Simulation summary

PBE run on LaPtBC in #129 finished: net magnetization = 0.00 Bohr magnetons per atom
HSE06 run on MgC2 in #136 finished: calculated E_gap = 3.72 eV